Computed values

| compound | case | functional | remark | C 1s core-level binding energy (CLBE, from the surface's pre-adsorption vacuum level, aligned to one measured peak) [eV] |
|---|---|---|---|---|
| a-SiO2 (4.1 OH/nm²) | C atom (in C8H18N2W; bonded to N and 3 C; one of 2 alike) of the adsorbed product of the step O-H* + O-W(NtBu)2(NMe2)* → (O)2W(NtBu)2* + HNMe2 (earlier: W(NtBu)2(NMe2)2 binds at O-H and loses NMe2 as HNMe2), θ = 0.69 nm⁻² | HSE06 ΔSCF on r2SCAN+rVV10 geometries | its lab check passed, but had no case like this; one small patch, and a learned potential made the glass; the surface is metastable, as it has a lower form; the product may have lower forms | 291.13 |